crystal & symmetry & system & functional & remark & substitution energy [eV] \\
\hline
hexagonal CdZn$_{2}$Te$_{3}$ & P6$_{3}$mc & Cu-on-Zn substitution (site 1 of 2), 1 in 12 & r2SCAN & - & 1.38 \\
rhombohedral TiTaC$_{2}$ & R$\bar{3}$m & Cl-on-C substitution, 1 in 14 & PET-OMat-S (machine-learned potential) & - & 1.96 \\
cubic Zn$_{4}$SO$_{3}$ & P$\bar{4}$3m & F-on-O substitution, 1 in 12 & SevenNet-l3i5 (machine-learned potential) & - & -0.92 \\
cubic Na$_{2}$MoO$_{4}$ & Fd$\bar{3}$m & vanadium-on-Mo substitution, 1 in 8 & PBEsol & - & 1.44 \\
trigonal Sc$_{2}$Ge$_{2}$Te$_{5}$ & P$\bar{3}$m1 & Al-on-Ge substitution, 1 in 8 & PET-OMat-S (machine-learned potential) & doubtful: it includes the strain energy of another functional's geometry & -0.50 \\
cubic NaH & Fm$\bar{3}$m & Sn-on-Na substitution, 1 in 16 & r2SCAN & - & 3.72 \\
hexagonal ZrTaB$_{4}$ & P6/mmm & Hf-on-Zr substitution, 1 in 4 & PBEsol & - & 0.02 \\
Sn2S3Se & Imm2 & P substituting for Se, 1 in 4 & PET-OMat-S (machine-learned potential) & - & 1.56 \\
4H-PbI$_{2}$ & - & Bi-on-Pb substitution, 1 in 8 & r²SCAN+rVV10 & doubtful: it includes the strain energy of another functional's geometry & 2.10 \\
KPt2Se3 & R-3m & Au substituting for Pt (6-fold site), 1 in 8 & PBE & doubtful & 1.50 \\
BN & - & Si-on-B substitution in a sheet, 1 in 16 & MACE-MPA-0 (machine-learned potential) & - & 2.36 \\
SnSi3 & P1 & P substituting for Si (site 9 of 9), 1 in 18 & PBEsol & - & -0.09 \\
hexagonal La$_{2}$O$_{3}$ & - & F-on-O substitution (4-fold site), 1 in 18 & r2SCAN & - & 0.93 \\
cubic Hf$_{4}$C$_{3}$N & Pm$\bar{3}$m & Se-on-C substitution, 1 in 12 & PBE & doubtful: it includes the strain energy of another functional's geometry & 2.17 \\
orthorhombic TaWSi$_{4}$ & Cmmm & Ti-on-Ta substitution, 1 in 6 & PBEsol & - & -0.17 \\
hexagonal NbWSe$_{4}$ & P$\bar{6}$m2 & Bi-on-W substitution, 1 in 4 & r2SCAN & doubtful: it includes the strain energy of another functional's geometry & 3.91 \\
γ-Si$_{3}$N$_{4}$ & - & Al-on-Si substitution (4-fold site), 1 in 12 & PBE+D3(BJ) & doubtful: it includes the strain energy of another functional's geometry & 1.49 \\
B1 YP & - & Ba-on-Y substitution, 1 in 16 & PBEsol & - & 2.91 \\
Ge3Si4 & Imm2 & P substituting for Si (site 6 of 8), 1 in 16 & LDA & - & 0.22 \\
BiSbSe$_{2}$Te & - & Cl-on-Te substitution in a sheet, 1 in 7 & r2SCAN & - & -0.79 \\
CuPt-ordered In$_{2}$AsSb & R3m & Sn-on-In substitution (next to 3 As and 1 Sb), 1 in 14 & PBEsol & - & 0.65 \\
HfZr2S6 & P-3m1 & Ti substituting for Hf, 1 in 4 & rev-vdW-DF2 & - & 1.02 \\
SnGe2 & P3m1 & Sb substituting for Sn (site 2 of 2), 1 in 8 & PBEsol & - & 0.47 \\
rhombohedral Ru$_{2}$CoNiAl$_{4}$ & R$\bar{3}$m & Mo-on-Ru substitution, 1 in 8 & PBEsol & - & 2.33 \\